formula & symmetry & system & method & remark & maximum zone-center phonon frequency (no LO-TO splitting) [cm-1] \\
\hline
trigonal Nb$_{2}$VC$_{3}$ & P$\bar{3}$m1, no. 164 & - & PBEsol & without LO-TO splitting & 651 \\
trigonal RbCdBiI$_{6}$ & P312, no. 149 & - & r2SCAN & without LO-TO splitting & 129 \\
rhombohedral MgZn$_{4}$Se$_{3}$Te$_{2}$ & R3m, no. 160 & - & r2SCAN & without LO-TO splitting & 313 \\
MgInZn2 & Cmmm & - & PBEsol & without LO-TO splitting & 265 \\
BaMgAl & I4/mmm & -2% uniaxial strain along [110] & PET-OMAD-S (machine-learned potential) & without LO-TO splitting & 295 \\
orthorhombic Ca$_{2}$Pt$_{2}$CoNiP$_{4}$ & C222, no. 21 & - & r2SCAN & without LO-TO splitting & 389 \\
tetragonal MgWRh$_{2}$ & P4/mmm, no. 123 & (100) in-plane biaxial strain of +1.5% & PBEsol & without LO-TO splitting & 272 \\
tetragonal MgSc$_{2}$Cu & P4/mmm, no. 123 & - & HSE06 & without LO-TO splitting & 253 \\
trigonal HgZn$_{3}$STe$_{3}$ & P3m1, no. 156 & (10$\bar{1}$0) in-plane biaxial strain of +0.8% & Stillinger-Weber (force field) & without LO-TO splitting & 398 \\
rhombohedral ZnGaSbTe & R3m, no. 160 & - & PBEsol & without LO-TO splitting & 223 \\
orthorhombic SrCaPd$_{2}$Zn & Imm2, no. 44 & - & PET-OMat-S (machine-learned potential) & without LO-TO splitting & 182 \\
Cs3Ta2BiO9 & P-3m1 & - & PBEsol & without LO-TO splitting & 744 \\
monoclinic GaSc$_{3}$SeTe$_{5}$ & Pm, no. 6 & - & r2SCAN+rVV10 & without LO-TO splitting & 268 \\
Mg4Mn4Si3Ge & I4mm & +0.5% uniaxial strain along [110] & r2SCAN & not the ground state; doubtful: the cells may be in different spin or electronic states, so their differences needn't come from the stated change; without LO-TO splitting & 345 \\
tetragonal Cd$_{3}$HgTl$_{4}$Cl$_{4}$ & I$\bar{4}$2m, no. 121 & - & r2SCAN & without LO-TO splitting & 112 \\
tetragonal In$_{2}$GaAsSb$_{2}$ & P$\bar{4}$m2, no. 115 & P = 6 GPa & r2SCAN & without LO-TO splitting & 243 \\
C40 NbSi2 & P6422 & - & SevenNet-0 (machine-learned potential) & without LO-TO splitting & 363 \\
RaSnF6 & R-3 & at 12 GPa & r2SCAN & without LO-TO splitting & 605 \\
LiNbTeO6 & R3 & - & PBEsol & without LO-TO splitting & 871 \\
LiScAuAl & F-43m & - & PET-MAD-S 1.6 (machine-learned potential) & without LO-TO splitting & 367 \\
B11 TiCu & - & (100) in-plane biaxial strain of -2.4% & EAM (force field) & without LO-TO splitting & 267 \\
orthorhombic Rh$_{3}$AsP & I2$_{1}$2$_{1}$2$_{1}$, no. 24 & - & PET-OMat-S (machine-learned potential) & without LO-TO splitting & 372 \\
tetragonal Ca$_{2}$MgNBi & P4/mmm, no. 123 & cell parameters taken from Ca$_{2}$MgNSb & PBEsol & without LO-TO splitting & 448 \\
cubic LaAu$_{4}$In & F$\bar{4}$3m, no. 216 & - & SOGGA & without LO-TO splitting & 204 \\
tetragonal ZrNb$_{2}$W$_{3}$ & P4/mmm, no. 123 & cell parameters taken from MoNb$_{2}$W$_{3}$ & HSE06 & without LO-TO splitting & 271 \\
tetragonal Ga$_{2}$SiSe & I$\bar{4}$2d, no. 122 & - & SevenNet-l3i5 (machine-learned potential) & without LO-TO splitting & 367 \\
Sc2GaAl3 & R-3m & - & r2SCAN & without LO-TO splitting & 458 \\
rhombohedral ScCuSe$_{2}$ & R$\bar{3}$m, no. 166 & - & PBEsol & without LO-TO splitting & 330 \\
α-tungsten trioxide & P4/nmm, no. 129 & [001]–[110] shear strain: +3% & optB88-vdW & without LO-TO splitting & 997 \\
trigonal Cu$_{2}$ZrP$_{2}$ & P$\bar{3}$m1, no. 164 & uniaxially strained by +4.5% along [0001], zero transverse strain & r2SCAN & without LO-TO splitting & 318 \\
tetragonal SrPdIrGe$_{2}$ & I$\bar{4}$m2, no. 119 & - & PET-OMat-S (machine-learned potential) & without LO-TO splitting & 211 \\
triclinic Cu$_{2}$GaAlOSe$_{3}$ & P1, no. 1 & - & SevenNet-0 (machine-learned potential) & without LO-TO splitting & 634 \\